Simulation summary

- the aqueous cleavage of the Si-N bond of SiH(OH)2-NHSiH3 (a cluster model of silicon nitride) by HF with H3PO4, 3 further explicit waters, etchant at 1 mol/L, its parts already together, associative path: LC-ωPBE-D3(BJ)/SMD//B3LYP-D4 (remark: this method missed its lab check) Gibbs energy of the reactant complex relative to the separated reactants (25 °C) 15.6 kJ/mol, Gibbs energy of the first transition state relative to the separated reactants (Si-F forms and 2 H transfers, 25 °C) 38.4 kJ/mol, Gibbs energy of the intermediate relative to the separated reactants (adduct, 25 °C) -17.8 kJ/mol, Gibbs energy of the product complex relative to the separated reactants (25 °C) -51.1 kJ/mol
- the aqueous cleavage of the Si-H bond of Si(CH3)3-H (a cluster model of hydrogen-rich SiC or SiCO) by HF, 3 further explicit waters, etchant at 1 mol/L, direct path with no adduct: r²SCAN-D4/SMD//B3LYP-D4 (remark: this method missed its lab check) Gibbs energy of the reactant complex relative to the separated reactants (25 °C) 24.2 kJ/mol, Gibbs energy of the transition state relative to the separated reactants (Si-F forms, Si-H breaks and 4 H transfers, 25 °C) 116.8 kJ/mol, Gibbs energy of the product complex relative to the separated reactants (25 °C) -74.4 kJ/mol
- aqueous H$_{2}$O$_{2}$ oxidation of the Si-H bond of SiH(NH$_{2}$)$_{2}$-H, a model cluster for H-rich nitride or polysilazane, stepwise oxidation mechanism, 3 additional explicit waters, etchant concentration 1 mol/L: PBE0-D3(BJ)/SMD//B3LYP-D4 (remark: this method missed its lab check) Gibbs energy of the reactant complex relative to the separated reactants (25 °C) 12.4 kJ/mol, Gibbs energy of the first transition state relative to the separated reactants (Si-O forms and 2 H transfers, 25 °C) 54.6 kJ/mol, Gibbs energy of the first intermediate relative to the separated reactants (adduct, 25 °C) 42.3 kJ/mol, Gibbs energy of the second intermediate relative to the separated reactants (adduct, 25 °C) -13.0 kJ/mol, Gibbs energy of the third transition state relative to the separated reactants (Si-O forms and H transfer, 25 °C) 40.7 kJ/mol, Gibbs energy of the third intermediate relative to the separated reactants (adduct, 25 °C) 21.4 kJ/mol
- the aqueous cleavage of the Zr-O bond of Zr(OH)2F-OZr(OH)3 (a cluster model of ZrO2) by OH⁻, 3 further explicit waters, etchant at 1 mol/L, hydrolysis: ωB97M-V/C-PCM//B3LYP-D4 (remark: this method missed its lab check; includes the metal's uptake of water; the metal may hold too few waters; forms with a further bridge, which can be much lower, were left out) Gibbs energy of the reactant complex relative to the separated reactants (25 °C) -196.1 kJ/mol, Gibbs energy of the transition state relative to the separated reactants (Zr-O breaks, 25 °C) -137.3 kJ/mol